Computed values

Tl<sub>4</sub>SnSe<sub>4</sub> in No. 14 was studied in r²SCAN+rVV10 shifted to the HSE06 gap, where its refractive index at 589 nm for light polarized at 30° to a equals 3.72, its index of refraction along b at a wavelength of 589 nm equals 3.84 and its principal refractive index at 589 nm (axis inclined 42° to c) equals 3.92.